Simulation summary

Formula	Space group	Case	Method	Result
PdCu27YSr13O28	P1	-	B3LYP	V/N 15.7 Å3/atom
SnGeO3	R-3c	-	r²SCAN	enthalpy of formation -1.67 eV per atom
Zr31PbO64	P-42m	-	G0W0@r2SCAN, before the exciton	calculated G0W0 band gap without excitonic effects 4.50 eV
ordered Ta0.5Nb0.5(001) slab	P4/nmm	-	r²SCAN	work function φ 3.62 eV
RuSr3O6	P21/c	-	r²SCAN	density 5.25 g/cc; formation energy with respect to competing phases 25 meV atom⁻¹; cohesive energy (E_coh) 5.20 eV per atom; density of states at the Fermi level 0.36 per eV per atom
La2Ca3Te2O12	P21/c	-	r²SCAN	magnetic moment per atom 0.00 μB per atom
YBaS2	R-3m	-	GGA-PBEsol	magnetic moment per atom 0.00 μB per atom
LiAlW2N4	Pnnm	(011) surface	r²SCAN	surface energy per unit area 2.74 J/m^2
Ti3NbN4	Pm-3m	-	r²SCAN	V/N 9.8 Å3/atom
Ga4NiN5	P-4m2	-	r²SCAN	enthalpy of formation -0.41 eV per atom
W3Ge	P4/nmm	-	r²SCAN	V/N 15.5 Å3/atom
MoBiCaNaO6	P21	-	derived from HSE06, and from the study of self-trapping (r2SCAN, with the carrier's self-interaction removed), with any spin-orbit correction	calculated energy gap, corrected for any spin-orbit coupling, minus the depth of the self-trapped electron state below the CBM 1.74 eV
Bi3Se3S	P21/m	-	r2SCAN+rVV10	V/N 28.4 Å3/atom
ordered Na0.5Li0.5AcOTe	P4/nmm	-	r2SCAN+rVV10	V/N 24.1 Å3/atom
BeAl2SiN4	Pna21	interstitial Co	the study of a defect (r2SCAN, against HSE06's band edges)	defect formation enthalpy at mid-gap EF under the growth conditions most favourable to the defect 5.72 eV; cobalt interstitial defect formation energy relative to the pure element, with the Fermi level at midgap 5.72 eV
Ti3Ac4O12	R-3	-	r²SCAN	magnetic moment per atom 0.00 μB per atom
HfBa4O6	R-3c	-	GGA-PBEsol	V/N 17.8 Å3/atom
Ti2Hf5Sc2N10	P-1	-	r²SCAN	V/N 11.6 Å3/atom
CuAsTe	Pnma	compare: mixture	LDA against the same mixture relaxed again	ΔE_LDA vs. competing-phase mixture 12 meV atom⁻¹
Cu3Gd11CeSrO24	P1	-	r²SCAN	enthalpy of formation -3.09 eV per atom
Al2Ru3Si3	P-4n2	-	HSE06	calculated band-gap energy 0.86 eV
HfY2N3(010) slab	Immm	-	r²SCAN	work function φ 1.54 eV
GaFePt2	I4/mmm	-	r²SCAN	V/N 14.2 Å3/atom
Zn3Ba4GeF16	P1	-	r²SCAN	bulk modulus 51 GPa
Rh5Mg8	Fd-3m	-	r²SCAN	density 5.46 g/cc; formation energy with respect to competing phases 110 meV atom⁻¹; cohesive energy (E_coh) 3.48 eV per atom; density of states at the Fermi level 0.53 per eV per atom
Hf3PbO8	P2	-	r²SCAN	magnetic moment per atom 0.00 μB per atom
ordered Cs1.5K0.5TeO3	P-3m1	-	HSE06	calculated band-gap energy 4.64 eV
(C16H17ONSe)(C16H17O2N)	P1	(010) surface	r2SCAN+D4	surface energy per unit area 0.09 J/m^2
Mo7Hf(110) slab	C2/m	-	r²SCAN	surface energy per unit area 2.85 J/m^2
Cu3ZnGa2Si5AsP12	I-4	-	r²SCAN	V/N 18.5 Å3/atom
TlOs4Sb12	Im-3	-	r²SCAN	enthalpy of formation -0.01 eV per atom
ordered LuGa0.5Al0.5O3	P21/c	-	HSE06	high-frequency dielectric constant ε∞ 3.83; wavenumber of the lowest optical phonon at the Γ point 87 cm-1; highest optical phonon frequency for q → 0 including the nonanalytic term 720 cm-1